First-principles data

defect complex of C_O and H near the interface of amorphous HfO<sub>2</sub> on amorphous In<sub>3</sub>GaZn<sub>2</sub>O<sub>8</sub>, 6.4 Å into the amorphous In3GaZn2O8 from interface 2 by DFT-HSE06 (remark: one site in one model; includes a wider rearrangement of the stack; the passivant doesn't stay bonded at the defect; binding against interstitial H probably comes from the glass's unlike sites, not an attraction; not checked against measurements) -> binding energy (positive if bound) relative to interstitial H 6.3 Å into the amorphous In3GaZn2O8 (Fermi level at mid-gap of amorphous In3GaZn2O8) 0.46 eV